CrHfF6 (R-3) / MACE-MPA-0 (machine-learned potential) (remark: without LO-TO splitting) / highest phonon wavenumber at q = 0 (without LO–TO splitting): 592 cm⁻¹
Sn2Hg2SeTe3 (R-3m) / GGA-PBEsol / average volume per atom: 28 Å3/atom
GeH3Cl (Cmc21), at 3 gigapascals / HSE06+BSE / binding energy of the lowest zero-momentum exciton: 0.836 eV / lowest dipole-allowed exciton energy: 5.242 eV / 589 nm refractive index with excitonic contributions included: 2.022
RhAlCu2 (Pmm2) / PET-OMAD-S (machine-learned potential) / Hill shear modulus: 65.02 GPa / Young's modulus (Voigt–Reuss–Hill average): 171.7 GPa / ν_VRH: 0.320 / longitudinal sound speed in the polycrystalline material: 5.407 km s⁻¹ / transverse wave speed cT in a polycrystalline solid: 2.782 km s⁻¹ / θD^el: 397.6 K
Hf2Zr2TiO10 (R3m) / r²SCAN / directionally averaged hole effective mass (harmonic mean): 0.829 mₑ
RbCuScF6 (P312) / GGA-PBEsol / ΔHf: -2.9 eV atom⁻¹
C14H8S2 (P21/c) / MGGAC / electron effective mass m*: 2.02 mₑ
BeCaTe2 (I-42d) / r²SCAN / average volume per atom: 29 Å3/atom
HgMg2Zn2STe4 (P1) / r²SCAN / electron effective mass m*: 0.14 mₑ
RhPt8 (I4/mmm) / HSE06 / theoretical energy gap: 0.0 eV
Sr2Rh2Ni (Immm) / PET-OMat-S (machine-learned potential) / average volume per atom: 22 Å3/atom
CIF3 (Cmc21), +1.5% biaxial (010) strain at constant perpendicular cell length / SevenNet-0+D3(BJ) (machine-learned potential) / E_strained − E_unstrained: 0.424 meV atom⁻¹ / mean in-plane stress (negative in compression): 0.218 GPa
MgGeO3 (P21/m) / optB88-vdW / directionally averaged hole effective mass (harmonic mean): 3.464 mₑ
Cu2GaFeO4 (P-6m2) / GGA-PBEsol / magnetization M: 0.1 μ_B/atom
HfTi2O6 (C2/m) / r²SCAN / average volume per atom: 11 Å3/atom
Ta5Ru (C2/m) / WC / near-Fermi-level density of states (DOS, window half-width ≈ 0.2 eV): 0.698 states/eV per atom
Mn3Pt (Pm-3n), ↑↑↓ spin order / r²SCAN / near-Fermi-level density of states (DOS, window half-width ≈ 0.2 eV): 0.823 states/eV per atom / spin polarization around the Fermi energy: -21.66 % / maximum site-projected spin moment: 3.431 μB [lab value: Mn3Pt (phase not stated): ordered moment = 3 μB (for Mn, triangular structure, neutron diffraction)]
La2Cu2Au3 (C2/m), at the lattice parameters of La2Pd2Au3 / r²SCAN / near-Fermi-level density of states (DOS, window half-width ≈ 0.2 eV): 0.607 states/eV per atom
In3RbNa2BiAs (P3m1) / r²SCAN / average volume per atom: 35 Å3/atom
GaBN2 (P3m1), biaxially strained by -2% in the (0001) plane / GGA-PBEsol / average volume per atom: 8 Å3/atom
Ba4BiTe2I (I4/mmm) / mBEEF / ΔHf: -1.8 eV atom⁻¹
Co3NiCu2 (P4mm) / revTPSS / magnetization M: 1.0 μ_B/atom
Al4CO4 (Cmc21) / GGA-PBEsol / electron effective mass m*: 0.38 mₑ
PbCuSeF (P4/nmm) / TASK / theoretical direct gap Eg,dir: 1.879 eV